Computed values

When CdI2-type hafnium disulfide is calculated with DFT-LDA, the bulk elastic modulus is 44 GPa. When it is measured, the bulk modulus is 31.9 GPa.
We ran PET-OMAD-S (machine-learned potential) on InGa$_{3}$Al$_{3}$N$_{7}$ (Cm, no. 8) and found that its bulk elastic modulus is 178 GPa.